{"compound": "SiMe3(NHSiMe3) adsorbed on amorphous SiO2 with 4.1 OH per nm²", "system": "coverage 0.69 per nm², intact", "method": "ωB97M-V//r2SCAN+rVV10", "remark": "the same calculation in r2SCAN+rVV10 missed its lab check; one small patch, and a learned potential made the glass; the surface is metastable, as it has a lower form", "adsorption energy (negative if bound) [eV]": -0.99}
{"compound": "SiH2Cl2 adsorbed on hydroxylated α-Al2O3(0001), with 15.3 bridging OH per nm²", "system": "coverage 0.73 per nm², intact", "method": "HSE06-D3//r2SCAN+rVV10", "remark": "not checked against measurements; a bond of the surface opens", "adsorption energy (negative if bound) [eV]": -0.73}
{"compound": "TiCl4 adsorbed on fluorinated monoclinic HfO2(-111), with 18.3 F per nm²", "system": "coverage 0.76 per nm², intact", "method": "ωB97M-V//r2SCAN+rVV10", "remark": "not checked against measurements; partly dissociated, with a bond stretched by over 18%; the surface is metastable, as it has a lower form; a bond of the surface opens", "adsorption energy (negative if bound) [eV]": -1.10}
{"compound": "HCl adsorbed on Mo(110) precovered with 8.0 N per nm²", "system": "1.12 nm² cell", "method": "optB88-vdW//rev-vdW-DF2", "remark": "the same calculation in rev-vdW-DF2 missed its lab check on clean surfaces; an adsorbed state may be short-lived", "adsorption energy (negative if bound) [eV]": -0.35}
{"compound": "W(NtBu)2(NMe2)2 adsorbed on bare Si(100), with buckled dimers (p(2×2))", "system": "coverage 0.42 per nm², intact", "method": "rev-vdW-DF2//r2SCAN+rVV10", "remark": "the same calculation in r2SCAN+rVV10 missed its lab check; the gap nearly closes, so it's sensitive to the cell and method", "adsorption energy (negative if bound) [eV]": -3.88}
{"compound": "HfBr4 on β-Si3N4(0001) with surface coverages of 6.0 NH2/nm² and 6.0 NH/nm²", "system": "coverage 0.67 per nm², intact", "method": "rev-vdW-DF2//r2SCAN+rVV10", "remark": "not checked against measurements", "adsorption energy (negative if bound) [eV]": -1.07}
{"compound": "RuF5 adsorbed on Ru(0001)", "method": "rev-vdW-DF2", "remark": "this method missed its lab check", "adsorption energy (negative if bound) [eV]": -4.43, "formation energy (against Ru(s), HF(g) and H2(g)) [eV]": -0.03}
{"compound": "H2S adsorbed on the hydroxylated monoclinic ZrO2 (-111) surface (4.5 bridging OH/nm²)", "system": "coverage 0.75 per nm², intact", "method": "ωB97M-V//r2SCAN+rVV10", "remark": "not checked against measurements; at best metastable, as a reacted form is lower in r2SCAN+rVV10", "adsorption energy (negative if bound) [eV]": -0.71}